DFT results

According to PBEsol on rescaled r2SCAN geometries, the bound O–vacancy pair, with the vacancy on the W site, in tungsten monocarbide (space group P-6m2) (remark: not checked against measurements) has a log₁₀(N_vac/N_host) for a trapped O fraction of 0.5 at T = 100 °C of -61.9, a log₁₀(N_vac/N_host) for a trapped O fraction of 0.5 at T = 400 °C of -35.0 and a log₁₀(N_vac/N_host) for a trapped O fraction of 0.5 at T = 800 °C of -22.5.
According to r2SCAN+rVV10 on rescaled r2SCAN geometries, the bound O–vacancy pair, with the vacancy on the Al site, in nickel monoaluminide (space group Pm-3m) (remark: not checked against measurements; the lone vacancy reconstructs, with one Ni atom moved from its own site to a site of Al) has a log₁₀(N_vac/N_host) for a trapped O fraction of 0.5 at T = 100 °C of -21.1, a log₁₀(N_vac/N_host) for a trapped O fraction of 0.5 at T = 400 °C of -11.3 and a log₁₀(N_vac/N_host) for a trapped O fraction of 0.5 at T = 800 °C of -6.8.
At the PBEsol on rescaled r2SCAN geometries level, the bound O–vacancy pair, with the vacancy on the Ti site, in titanium diboride (space group P6/mmm) (remark: not checked against measurements) shows a log₁₀(N_vac/N_host) for a trapped O fraction of 0.5 at T = 100 °C of -30.2, a log₁₀(N_vac/N_host) for a trapped O fraction of 0.5 at T = 400 °C of -17.3 and a log₁₀(N_vac/N_host) for a trapped O fraction of 0.5 at T = 800 °C of -11.3.
At the r²SCAN level, the bound O–vacancy pair, with the vacancy on the Al site, in Ti₂AlC (space group P6₃/mmc) (remark: not checked against measurements) shows a log₁₀(N_vac/N_host) for a trapped O fraction of 0.5 at T = 100 °C of -8.3, a log₁₀(N_vac/N_host) for a trapped O fraction of 0.5 at T = 400 °C of -5.0 and a log₁₀(N_vac/N_host) for a trapped O fraction of 0.5 at T = 800 °C of -3.5.
At the RPBE on rescaled r2SCAN geometries level, the bound O–vacancy pair, with the vacancy on the Ti site, in titanium trialuminide (space group I4/mmm) (remark: not checked against measurements) shows a log₁₀(N_vac/N_host) for a trapped O fraction of 0.5 at T = 100 °C of -13.8, a log₁₀(N_vac/N_host) for a trapped O fraction of 0.5 at T = 400 °C of -7.9 and a log₁₀(N_vac/N_host) for a trapped O fraction of 0.5 at T = 800 °C of -5.1.
According to r2SCAN+rVV10 on rescaled r2SCAN geometries, O trapped at a vacancy of Al in CuAl2 (space group I4/mcm) (remark: not checked against measurements) has a log₁₀(N_vac/N_host) for a trapped O fraction of 0.5 at T = 100 °C of -4.4, a log₁₀(N_vac/N_host) for a trapped O fraction of 0.5 at T = 400 °C of -2.8 and a log₁₀(N_vac/N_host) for a trapped O fraction of 0.5 at T = 800 °C of -2.0.
According to RPBE on rescaled r2SCAN geometries, the bound O–vacancy pair, with the vacancy on the Ni site, in Ni₂Al₃ (space group P-3m1) (remark: not checked against measurements) has a log₁₀(N_vac/N_host) for a trapped O fraction of 0.5 at T = 100 °C of -13.1, a log₁₀(N_vac/N_host) for a trapped O fraction of 0.5 at T = 400 °C of -7.3 and a log₁₀(N_vac/N_host) for a trapped O fraction of 0.5 at T = 800 °C of -4.7.
At the RPBE on rescaled r2SCAN geometries level, the bound O–vacancy pair, with the vacancy on the Al site, in Mo₃Al (space group Pm-3n) (remark: not checked against measurements) shows a log₁₀(N_vac/N_host) for a trapped O fraction of 0.5 at T = 100 °C of -23.1, a log₁₀(N_vac/N_host) for a trapped O fraction of 0.5 at T = 400 °C of -13.0 and a log₁₀(N_vac/N_host) for a trapped O fraction of 0.5 at T = 800 °C of -8.2.
At the r²SCAN level, the bound O–vacancy pair, with the vacancy on the Ti site, in dititanium nitride (space group P4₂/mnm) (remark: not checked against measurements) shows a log₁₀(N_vac/N_host) for a trapped O fraction of 0.5 at T = 100 °C of -6.1, a log₁₀(N_vac/N_host) for a trapped O fraction of 0.5 at T = 400 °C of -3.6 and a log₁₀(N_vac/N_host) for a trapped O fraction of 0.5 at T = 800 °C of -2.4.
At the PBEsol on rescaled r2SCAN geometries level, the bound O–vacancy pair, with the vacancy on the Ru site, in ruthenium monosilicide (space group Pm-3m) (remark: not checked against measurements) shows a log₁₀(N_vac/N_host) for a trapped O fraction of 0.5 at T = 100 °C of -35.3, a log₁₀(N_vac/N_host) for a trapped O fraction of 0.5 at T = 400 °C of -19.9 and a log₁₀(N_vac/N_host) for a trapped O fraction of 0.5 at T = 800 °C of -12.7.
At the r2SCAN+rVV10 on rescaled r2SCAN geometries level, the bound O–vacancy pair, with the vacancy on the N site, in hafnium(III) nitride (space group Fm-3m) (remark: not checked against measurements) shows a log₁₀(N_vac/N_host) for a trapped O fraction of 0.5 at T = 100 °C of -48.9, a log₁₀(N_vac/N_host) for a trapped O fraction of 0.5 at T = 400 °C of -27.4 and a log₁₀(N_vac/N_host) for a trapped O fraction of 0.5 at T = 800 °C of -17.5.
At the RPBE on rescaled r2SCAN geometries level, vacancy-trapped oxygen in aluminium (space group Fm-3m) (remark: not checked against measurements) shows a log₁₀(N_vac/N_host) for a trapped O fraction of 0.5 at T = 100 °C of -2.2, a log₁₀(N_vac/N_host) for a trapped O fraction of 0.5 at T = 400 °C of -1.5 and a log₁₀(N_vac/N_host) for a trapped O fraction of 0.5 at T = 800 °C of -1.2.
According to PBEsol on rescaled RPBE geometries, vacancy-trapped oxygen in cobalt metal (space group Fm-3m) (ferromagnetic) (remark: not checked against measurements) has a log₁₀(N_vac/N_host) for a trapped O fraction of 0.5 at T = 100 °C of -15.0, a log₁₀(N_vac/N_host) for a trapped O fraction of 0.5 at T = 400 °C of -8.7 and a log₁₀(N_vac/N_host) for a trapped O fraction of 0.5 at T = 800 °C of -5.8.
At the r²SCAN level, O trapped at a vacancy of Rh in RhAl (space group Pm-3m) (remark: not checked against measurements) shows a log₁₀(N_vac/N_host) for a trapped O fraction of 0.5 at T = 100 °C of -32.9, a log₁₀(N_vac/N_host) for a trapped O fraction of 0.5 at T = 400 °C of -18.5 and a log₁₀(N_vac/N_host) for a trapped O fraction of 0.5 at T = 800 °C of -11.9.
At the RPBE on rescaled r2SCAN geometries level, O trapped at a vacancy of Ti in TiAl (space group P4/mmm) (remark: not checked against measurements; run without spin, though r2SCAN would give the crystal moments) shows a log₁₀(N_vac/N_host) for a trapped O fraction of 0.5 at T = 100 °C of -7.0, a log₁₀(N_vac/N_host) for a trapped O fraction of 0.5 at T = 400 °C of -4.3 and a log₁₀(N_vac/N_host) for a trapped O fraction of 0.5 at T = 800 °C of -3.0.
At the PBEsol on rescaled r2SCAN geometries level, vacancy-trapped oxygen in elemental ruthenium (space group P6₃/mmc) (remark: not checked against measurements) shows a log₁₀(N_vac/N_host) for a trapped O fraction of 0.5 at T = 100 °C of -37.7, a log₁₀(N_vac/N_host) for a trapped O fraction of 0.5 at T = 400 °C of -21.1 and a log₁₀(N_vac/N_host) for a trapped O fraction of 0.5 at T = 800 °C of -13.4.
According to r²SCAN, O trapped at a vacancy of Al in Ni3Al (space group Pm-3m) (remark: not checked against measurements; run without spin, though r2SCAN would give the crystal moments) has a log₁₀(N_vac/N_host) for a trapped O fraction of 0.5 at T = 100 °C of -16.1, a log₁₀(N_vac/N_host) for a trapped O fraction of 0.5 at T = 400 °C of -9.3 and a log₁₀(N_vac/N_host) for a trapped O fraction of 0.5 at T = 800 °C of -6.2.
At the r²SCAN level, O trapped at a vacancy of Ti in TiSi2 (space group Fddd) (remark: not checked against measurements) shows a log₁₀(N_vac/N_host) for a trapped O fraction of 0.5 at T = 100 °C of -22.3, a log₁₀(N_vac/N_host) for a trapped O fraction of 0.5 at T = 400 °C of -12.5 and a log₁₀(N_vac/N_host) for a trapped O fraction of 0.5 at T = 800 °C of -8.0.
According to r2SCAN+rVV10 on rescaled r2SCAN geometries, the bound O–vacancy pair, with the vacancy on the Mo site, in trimolybdenum silicide (space group Pm-3n) (remark: not checked against measurements) has a log₁₀(N_vac/N_host) for a trapped O fraction of 0.5 at T = 100 °C of -30.5, a log₁₀(N_vac/N_host) for a trapped O fraction of 0.5 at T = 400 °C of -17.2 and a log₁₀(N_vac/N_host) for a trapped O fraction of 0.5 at T = 800 °C of -11.1.
At the RPBE on rescaled r2SCAN geometries level, the bound O–vacancy pair, with the vacancy on the Co site, in cobalt monoaluminide (space group Pm-3m) (remark: not checked against measurements; run without spin, though r2SCAN would give the crystal moments) shows a log₁₀(N_vac/N_host) for a trapped O fraction of 0.5 at T = 100 °C of -25.4, a log₁₀(N_vac/N_host) for a trapped O fraction of 0.5 at T = 400 °C of -14.2 and a log₁₀(N_vac/N_host) for a trapped O fraction of 0.5 at T = 800 °C of -9.0.
At the RPBE on rescaled r2SCAN geometries level, O trapped at a vacancy of Ta in Ta2N (space group P-31m) (remark: not checked against measurements) shows a log₁₀(N_vac/N_host) for a trapped O fraction of 0.5 at T = 100 °C of -21.3, a log₁₀(N_vac/N_host) for a trapped O fraction of 0.5 at T = 400 °C of -12.1 and a log₁₀(N_vac/N_host) for a trapped O fraction of 0.5 at T = 800 °C of -7.8.
At the r2SCAN+rVV10 on rescaled r2SCAN geometries level, O trapped at a vacancy of Ru in Ru2Al3 (space group I4/mmm) (remark: not checked against measurements) shows a log₁₀(N_vac/N_host) for a trapped O fraction of 0.5 at T = 100 °C of -36.9, a log₁₀(N_vac/N_host) for a trapped O fraction of 0.5 at T = 400 °C of -20.5 and a log₁₀(N_vac/N_host) for a trapped O fraction of 0.5 at T = 800 °C of -12.9.
According to PBEsol on rescaled r2SCAN geometries, the bound O–vacancy pair, with the vacancy on the Ir site, in IrAl (space group Pm-3m) (remark: not checked against measurements; the real crystal is probably full of vacancies, unlike this ideal one) has a log₁₀(N_vac/N_host) for a trapped O fraction of 0.5 at T = 100 °C of -36.7, a log₁₀(N_vac/N_host) for a trapped O fraction of 0.5 at T = 400 °C of -20.5 and a log₁₀(N_vac/N_host) for a trapped O fraction of 0.5 at T = 800 °C of -13.1.
At the RPBE on rescaled r2SCAN geometries level, the bound O–vacancy pair, with the vacancy on the Al site, in platinum dialuminide (space group Fm-3m) (remark: not checked against measurements; a lower, broken-up form of the interstitial isn't counted) shows a log₁₀(N_vac/N_host) for a trapped O fraction of 0.5 at T = 100 °C of -10.9, a log₁₀(N_vac/N_host) for a trapped O fraction of 0.5 at T = 400 °C of -6.1 and a log₁₀(N_vac/N_host) for a trapped O fraction of 0.5 at T = 800 °C of -3.9.